Computed values

When aluminum indium nitride (AlIn5N6) [P31m, trigonal] is calculated with PBE (remark: doubtful: it includes the strain energy of another functional's geometry), the ΔH_mix relative to AlN (P63mc) and InN (P63mc) is 20.65 meV per atom.